Computed values

Calculations on IrCu2Zn2 (C2/c, monoclinic) with DFT (r2SCAN) yield a spectral width of the indefinite-permittivity range of 0.00 eV and a ⟨ε2^inter⟩ (800–2500 nm) of 40.

Calculations on Mg2Hf4Zr (Cmmm, orthorhombic) with DFT (r2SCAN) yield a spectral width of the indefinite-permittivity range of 0.00 eV and a ⟨ε2^inter⟩ (800–2500 nm) of 50.

Calculations on Mo4Co3 (P6/mmm, hexagonal) with DFT (r2SCAN) yield a spectral width of the indefinite-permittivity range of 0.00 eV and a ⟨ε2^inter⟩ (800–2500 nm) of 81.

Calculations on MgNi2Ge2 (I4/mmm, tetragonal) with DFT (r2SCAN) yield a spectral width of the indefinite-permittivity range of 0.00 eV and a ⟨ε2^inter⟩ (800–2500 nm) of 34.

With DFT (r2SCAN), we obtain for LaAu2Al2 (P4/nmm, tetragonal) a spectral width of the indefinite-permittivity range of 0.00 eV and a ⟨ε2^inter⟩ (800–2500 nm) of 30.

Calculations on Mg8NiRh2 (C2/m) with DFT (r2SCAN) yield a spectral width of the indefinite-permittivity range of 0.00 eV and a ⟨ε2^inter⟩ (800–2500 nm) of 36.

With DFT (r2SCAN), we obtain for Ba2RhPdIn6 (Immm) a spectral width of the indefinite-permittivity range of 0.00 eV and a ⟨ε2^inter⟩ (800–2500 nm) of 34.

With r2SCAN+rVV10, we obtain for AgTe2Se3 (Immm, orthorhombic) a spectral width of the indefinite-permittivity range of 0.00 eV and a ⟨ε2^inter⟩ (800–2500 nm) of 58.

With DFT (r2SCAN), we obtain for LaNiCuGa5 (Imm2, orthorhombic) a spectral width of the indefinite-permittivity range of 0.00 eV and a ⟨ε2^inter⟩ (800–2500 nm) of 34.

Calculations on MgV2Rh3 (P4/mmm, tetragonal) with DFT (r2SCAN) yield a spectral width of the indefinite-permittivity range of 0.00 eV and a ⟨ε2^inter⟩ (800–2500 nm) of 49.

Calculations on MgZr2Pd3 (P-3m1) with DFT (r2SCAN) yield a spectral width of the indefinite-permittivity range of 0.00 eV and a ⟨ε2^inter⟩ (800–2500 nm) of 35.

With DFT (r2SCAN), we obtain for Ta4AlGeC2 (P-6m2, hexagonal) a spectral width of the indefinite-permittivity range of 0.00 eV and a ⟨ε2^inter⟩ (800–2500 nm) of 33.